Computed values

Q: What does DFT-HSE06 give for Hf2FePtSb2 in I-42d (-2.4% biaxial strain in the (001) plane)?
A: The mean atomic volume is 19.1 Å^3/atom.

Task: estimate the DFT-PBEsol result for Y6AgIn5 in Cmmm.
Answer: heat of formation -0.52 eV per atom